DFT results

compound	case	functional	shortest Hf-Cl bond distance [Å]	longest Hf–Cl bond length [Å]	adsorbate–surface Hf–O bond length [Å]	z coordinate relative to the highest non-hydrogen atom of the slab without adsorbate [Å]
pristine wurtzite ZnO(101̄0)	Hf atom (bonded to 4 Cl, and to 2 O of the surface) of intact adsorbed HfCl4, coverage 0.75 per nm²	r2SCAN+rVV10	2.54	2.57	2.01	1.3